Ag on Zn's site next to In on Zn's site in wurtzite ZnO (P63mc) (charge 0, atom: Ag with 4 O at 2.25 to 2.37 Å, part of the defect) was studied in r2SCAN, where its ground-state Bader charge of Ag equals 0.55 e.

Ag diffusion by exchange with a vacancy in rhodium monosilicide (Pnma) (substitutional on the Rh site, paired with a Rh vacancy, b < a < c setting) was studied in r2SCAN, where its silver Bader net charge in the minimum-energy state equals -0.19 e, its μ(Ag) in the lowest-energy state equals 0 μB, its ground-state relaxation volume equals -1.4 Å^3, its shortest Ag-Si distance in the lowest-energy state equals 2.47 Å and its shortest Ag-Rh distance in the lowest-energy state equals 2.82 Å.